With r2SCAN+U, we obtain for the (100) surface of GdCu3Fe4O12 in Im-3 (ending in half a plane of O over half a plane of Fe, half a plane of O and 2 O) an outward displacement of the outermost O atoms relative to the slab centre of -0.10 Å.

With r2SCAN+rVV10, we obtain for La4GeSe3 in I4/mmm a mean atomic volume of 28.8 Å³/atom.

Calculations on dilute O on the N site (O(N)) in WC-type TaN with DFT-r2SCAN yield a ΔH_soln (at solute saturation) of 1.31 eV, a volume change of 0.4 Å³ per solute atom and a maximum binding energy between the solute and a neighbouring vacancy of 1.08 eV.

Calculations on Ni on the Cu site (Ni(Cu)) in ErCuS2 in Pnma with r2SCAN with HSE06 band edges yield a ZPL position for hole capture by a center of charge -1 of 1.60 eV, a lattice relaxation energy for hole capture by the -1 charge state of 0.35 eV, an average vibrational quantum for hole capture by a center of charge -1 of 20 meV, a HR factor S, lower limit (h⁺ capture, charge state -1) of 17.6, a ΔE_b (classical, nonradiative hole capture, q = -1) of 1.10 eV and a luminescence band maximum for radiative capture of a hole by the defect with charge -1 of 1.25 eV.